Calculated properties

monoclinic zirconia in P21/c, monoclinic, point defect Pd_Zr, charge -1, spin 1/2, about C1 symmetry, nucleus: Zr with 7 O at 2.00 to 2.32 Å, 3.94 Å from the atom with the most spin | HSE | Voronoi atomic spin population ρ: 0.009 electrons | l = 0 projected spin population in the atom's PAW sphere: 0.001 electrons | p-projected spin magnetization within the atom's PAW sphere: 0.001 electrons | d contribution to the site's PAW-sphere spin magnetisation: 0.008 electrons
BN in F-43m, Ti on B's site, charge 0, spin 1/2, about D2d symmetry, nucleus: Ti with 4 N at 1.85 Å, part of the defect and with the most spin | r2SCAN on HSE06 geometries | Voronoi atomic spin population ρ: 0.831 electrons
cubic gallium arsenide, Sn_Ga-V_As complex, charge +1, spin 1/2, about Cs symmetry, nucleus: Ga with 4 As at 2.45 to 2.46 Å, 7.85 Å from the atom with the most spin | HSE (remark: this charge is never the stable one) | Voronoi atomic spin population ρ: 0.025 electrons | l = 0 projected spin population in the atom's PAW sphere: 0.006 electrons | p-projected spin magnetization within the atom's PAW sphere: 0.013 electrons | d contribution to the site's PAW-sphere spin magnetisation: 0.002 electrons
ferroelectric orthorhombic hafnium oxide, Ta_Hf-H_i complex, charge -1, spin 1/2, about C1 symmetry, nucleus: Hf with 7 O at 2.04 to 2.25 Å, 3.4 Å from the atom with the most spin | DD-PBE0 on HSE06 geometries (remark: the electron may be partly the host's own) | Voronoi atomic spin population ρ: 0.007 electrons
alpha-quartz silica in P3221, trigonal, Ge_Si-S_O complex, charge -1, spin 1/2, about C1 symmetry, nucleus: Si with 4 O at 1.58 to 1.63 Å, 3.22 Å from the atom with the most spin | DD-PBE0 on HSE06 geometries (remark: a lower, rearranged state exists) | Voronoi atomic spin population ρ: 0.003 electrons
β-Ga2O3 in C2/m, Ca on Ga's site next to a vacancy of O, charge +2, spin 1/2, on the Ga site with 4 O at a mean 1.84 Å and the O site with 3 Ga at a mean 1.91 Å, about C1 symmetry, nucleus: Ga with 6 O at 1.92 to 2.08 Å, 2.06 Å from the atom with the most spin | PBEsol on HSE06 geometries | Voronoi atomic spin population ρ: -0.005 electrons
ordered Hf0.5Zr0.5O2 in Pc, monoclinic, La_Hf-W_Hf complex, polar orthorhombic phase, Hf and Zr in alternate (001) planes, charge -1, spin 1, about C1 symmetry, nucleus: Zr with 7 O at 2.01 to 2.34 Å, 3.44 Å from the atom with the most spin | r2SCAN on HSE06 geometries | Voronoi atomic spin population ρ: 0.017 electrons
diamond cubic Si in Fd-3m, Au on Si's site next to interstitial Li, charge -1, spin 1/2, about C1 symmetry, nucleus: Si with 4 Si at 2.36 to 2.37 Å, 3.86 Å from the atom with the most spin | HSE | Voronoi atomic spin population ρ: 0.030 electrons | l = 0 projected spin population in the atom's PAW sphere: 0.003 electrons | p-projected spin magnetization within the atom's PAW sphere: 0.012 electrons | d contribution to the site's PAW-sphere spin magnetisation: 0.001 electrons